DFT results

Task: estimate the PBE result for a B substitutional on Si (B(Si)) (site 5 of 11) in Pb1 Si11 [P3m1] (substitution level 1/44).
Answer: N(E) within ~0.4 eV of EF 0.060 states/eV per atom

As measured, LiMgBi (F-43m) has a = 6.76 Å (antifluorite type).
Q: What does PBEsol give for half-Heusler LiMgBi [F-43m]?
A: The lattice constant a is 6.753 Å.

Q: What does HSE06@PBE give for the (100) surface of ZrHfO4 [I-4m2] (6.0 Å film)?
A: The E_vac − E_CBM is 2.1 eV.

Experiment gives BaSe (cubic, Fm-3m) an ionisation energy of 4.7 eV (298 K, photoelectric threshold).
Task: estimate the PBE result for a (110)-oriented surface of rock salt BaSe [Fm-3m] (film thickness 9.4 Å).
Answer: E_vac − E_VBM 4.0 eV

Task: estimate the PBE+D3(BJ) result for Si1 Sn9 [R3m].
Answer: N(E) within ~0.4 eV of EF 0.102 states/eV per atom

Task: estimate the PBE result for Al1 Cu2 In1 O4 [P-3m1].
Answer: lattice constant a 3.110 Å and cell length c 11.64 Å

Q: What does PBEsol give for a neutral Si antisite on the C site (Si(C)) (next to 4 Si) in C2 Si1 W1 [P3m1] (32-atom supercell, referenced to the pure elements)?
A: The defect formation energy is 3.2 eV.

Q: What does PBEsol give for Hf2TiC3 [I4/mmm]?
A: The enthalpy of formation is -0.9 eV/atom.

Q: What does WC give for a slab model of the (11-20) surface of N1 Ta1 (around 7 angstroms thick, outermost tantalum swapped out for tungsten)?
A: The N(E) within ~0.2 eV of EF is 0.508 states/eV per atom.

As measured, S2 Sn1 (P-3m1) has a bulk modulus of 27.9 GPa.
Task: estimate the r2SCAN result for S2 Sn1 [Fd-3m].
Answer: B0 45 GPa

Task: estimate the r2SCAN result for a Bi substitutional on Ge (Bi(Ge)) in C1 Ge1 Si2 [P3m1] (substitution level 1/9).
Answer: N(E) within ~0.4 eV of EF 0.253 states/eV per atom

Q: What does HSEsol give for a (010)-oriented surface of C4 K1 Y1 [C2/m] (film thickness 9.7 Å)?
A: The E_vac − E_CBM is 2.8 eV.

Q: What does r2SCAN give for Ge3 Si2 Sn1 [Pmn2_1]?
A: The enthalpy of formation is 0.1 eV/atom.

Task: estimate the PBEsol result for a (100)-oriented surface of Hf1 O4 Ti1 [C2] (film thickness 7.3 Å).
Answer: theoretical Eg^dir 3.177 eV

Task: estimate the PBE result for a slab model of the (110) surface of Au (around 13 angstroms thick, outermost gold swapped out for platinum).
Answer: E_vac − EF 5.1 eV

Q: What does HSE06@PBE give for a Cs substitutional on K (Cs(K)) (site 2 of 3) in K3 O4 Sb1 [P2/c] (substitution level 1/12)?
A: The theoretical widest DOS gap near the Fermi level EF is 3.508 eV and the theoretical E_gap (HOMO-LUMO) is 3.508 eV.